Calculated properties

compound & space group & case & method & remark & result \\
\hline
wurtzite-stannite Ag$_2$HgSnS$_4$ & - & $\mathrm{Bi_{Sn}}$, 1 in 4 & DFT-r2SCAN & - & total spin magnetic moment of the cell 0.997 μB; largest on-site spin moment 0.169 μB \\
2H-copper aluminum oxide & P6$_3$/mmc & $\mathrm{Fe_{Al}}$, 1 in 8 & DFT-r2SCAN & - & total spin magnetic moment of the cell 5 μB; largest on-site spin moment 4.003 μB \\
AgCu$_2$PS$_4$ & Pmn2$_1$ & $\mathrm{Pd_{Cu}}$, 25% Pd & DFT-PBEsol & doubtful & total spin magnetic moment of the cell 0.498 μB; largest on-site spin moment 0.165 μB \\
LaFe$_2$PN & Cmcm & $\mathrm{Se_{P}}$, 1 in 6 & DFT-r2SCAN & doubtful: the cells may be in different spin or electronic states, so their differences needn't come from the stated change & total spin magnetic moment of the cell 29.59 μB \\
α-tungsten trioxide & P4/nmm & $\mathrm{Hf_{W}}$, 25% Hf & mTASK & - & total spin magnetic moment of the cell 2 μB; largest on-site spin moment 0.763 μB \\
BeV2O6 & C2 & N substituting for O (site 3 of 3), 8.33% N & r²SCAN+D3(BJ) & - & total spin magnetic moment of the cell 1 μB; largest on-site spin moment 0.672 μB \\
RbPt$_2$S$_3$ & R$\bar{3}$m & $\mathrm{Co_{Pt}}$ (6-fold site), 1 in 8 & DFT-PBEsol & - & total spin magnetic moment of the cell 1 μB; largest on-site spin moment 0.526 μB \\
PH$_4$I & P4/nmm & $\mathrm{Mo_{P}}$, 1 in 8 & PBEsol+SOC & - & total spin magnetic moment of the cell 0.999 μB; largest on-site spin moment 0.888 μB; largest magnitude of the atomic orbital moment μ$_L$ 0.022 μB \\
sodium orthothioborate & C2/c & $\mathrm{P_{S}}$ (site 2 of 2), 1 in 12 & DFT-r2SCAN & - & total spin magnetic moment of the cell 1 μB; largest on-site spin moment 0.268 μB \\
chromium sulfide chloride & Pmmn & neutral $\mathrm{S_{Cl}}$, 24-atom cell & MS-B86bl & - & total spin magnetic moment of the cell 23 μB; largest on-site spin moment 2.991 μB \\
wolframite-type gallium tantalate & - & $\mathrm{Lu_{Ta}}$, 1 in 8 & DFT-HSE06 & doubtful: two programs disagree under PBEsol & total spin magnetic moment of the cell 2 μB \\
BaTa$_6$O$_{16}$ & Amm2 & $\mathrm{P_{O}}$ (site 4 of 10), 1 in 32 & DFT-PBEsol & - & total spin magnetic moment of the cell 1 μB; largest on-site spin moment 0.438 μB \\
InAl$_6$Sb$_7$ & R3m & neutral $\mathrm{V_{Sb}}$ (site 1 of 7), 42-atom cell & r²SCAN+D3(BJ)-ATM & doubtful & total spin magnetic moment of the cell 0.333 μB; largest on-site spin moment 0.054 μB \\
AuI & Cmme & S substituting for I, 1 in 16 & DFT (LDA) & doubtful: the moment doesn't fit the electron count, so bands are partly filled on this k-mesh & total spin magnetic moment of the cell 0.703 μB; largest on-site spin moment 0.408 μB \\
Ba$_2$TiSe$_4$ & P2$_1$/m & neutral $\mathrm{V_{Se}}$ (site 2 of 3), 28-atom cell & r²SCAN+D3(BJ)-ATM & - & total spin magnetic moment of the cell 2 μB; largest on-site spin moment 1.141 μB \\
AuO & P2$_1$/c & $\mathrm{N_{O}}$, 1 in 16 & r²SCAN+D4 & - & total spin magnetic moment of the cell 1 μB; largest on-site spin moment 0.615 μB \\